DFT results

crystal  space group  functional  refractive index in the long-wavelength limit  high-frequency dielectric constant ε∞  real part of the complex refractive index at 589 nm  zero-frequency electronic birefringence Δn(0)  birefringence (λ = 589 nm)  direct optical absorption onset E_onset at 1 μm⁻¹ [eV]
WMoSe3S  P3m1  r2SCAN+rVV10 shifted to the HSE06 gap  3.52  12.4  4.41  0.733  1.553  1.85